Within scalar-relativistic r²SCAN, the He + V system (two neutral atoms in free space) (sign convention: + for a positive V end, state: lowest found) is found to have a dipole moment at a separation of 1.2 Å of 0.24 D, a dipole moment at a separation of 1.3 Å of -0.11 D, a dipole moment at a separation of 1.4 Å of -0.42 D, a dipole moment at a separation of 1.5 Å of -0.68 D, a dipole moment at a separation of 1.6 Å of -0.87 D and a dipole moment at a separation of 1.8 Å of -1.08 D.

the H-decorated Σ3(111)/[1-10] coherent twin GB in fcc-Cu (interstitial impurity, 6.02 impurity atoms per nm²) was studied in r²SCAN + Landauer transport (remark: this method missed its lab check on pure metals' clean boundaries; the solute hardly binds there; the solute's site lies off the boundary plane; may not be converged), where its ΔγGB (specific resistance change from the clean GB) equals 0.0927 fΩ m², its resistance-area product equals 0.118 fΩ m², its mean electron reflectivity equals 11.6 % and its ballistic Landauer conductance per unit area equals 0.9863 ×10¹⁵ S/m².

the gas-phase dissociative ionization e⁻ + Zr(SiH3)(OMe)3 → Zr(SiH3)(OMe)2⁺ + OCH3 + 2 e⁻ was studied in PBE0-D3(BJ)//ωB97X-D3(BJ) (remark: not checked against measurements), where its thermochemical threshold Eth(0 K) equals 11.03 eV.

the gas-phase dissociation ZrEtCl → ZrEt + Cl was studied in r²SCAN-D4//ωB97X-D3(BJ) (remark: not checked against measurements; a ground state's spin is unsure), where its 0 K bond dissociation energy equals 5.48 eV.

hydrolytic cleavage of the silicon–carbon bond in Si(OH)3-CH2SiH3 (a molecular model for SiC or SiCO) by H3O⁺ in aqueous acid (no further explicit waters, etchant at 1 mol/L, direct path with no adduct) was studied in r²SCAN-D4/SMD//B3LYP-D4 (remark: this method missed its lab check; with so few waters the separated reactants lie too high, so the etchant seems too reactive), where its free energy of activation ΔG_act (25 °C, max. rise from reactants or any prior minimum) equals 113.5 kJ/mol and its common logarithm of the transition-state theory (TST) rate per bond per second in 1 molar etchant at 25 °C equals -7.1.

AlMe2Cl adsorbed on Si0.5Ge0.5(100)-(2×1), with one H on each dimer atom (coverage 0.82 per nm², intact) was studied in r²SCAN+rVV10 in VASP (remark: not checked against measurements; one random arrangement of the alloy; counts from the monomer, though the vapour can be largely dimers), where its adsorbate binding energy Eb (more negative = stronger binding) equals -0.67 eV.

Within HSE06 ΔSCF on r²SCAN+rVV10 geometries, a Hf atom (in Cl3H2Hf2O3; bonded to 2 O and 3 Cl) of the adsorbed product of the step Hf-O-H* + HfCl4 → Hf-O-HfCl3* + HCl (earlier: HfCl4 binds at O-H and loses Cl as HCl, then H2O replaces the grafted group's Cl with OH, releasing HCl (three times)) on (101) surface of α-cristobalite SiO2 with a single-silanol density of 4.9 nm⁻² (adsorption density 0.61 nm⁻²) (remark: its lab check passed, but had no case like this; its calibration, in a metal, may not carry over; the product may have lower forms; less sure for a transition metal in a compound) is found to have a Hf 4f7/2 binding energy (referenced to the vacuum level of the adsorbate-free surface, calibrated to one measured line) of 22.99 eV.

Within HSE06 ΔSCF on r²SCAN+rVV10 geometries, a surface Hf atom (bonded to 4 F and 4 O; 2.2 Å below the adsorbate-free surface's top heavy atom; one of 2 alike) beside intact adsorbed pyridine on fluorinated monoclinic HfO2(-111) surface (18.3 F/nm²) (adsorption density 0.76 nm⁻²) (remark: its lab check passed, but had no case like this; the surface is metastable, as it has a lower form; a bond of the surface opens; less sure for a transition metal in a compound) is found to have a Hf 4f7/2 CLS relative to the substrate component of 0.93 eV.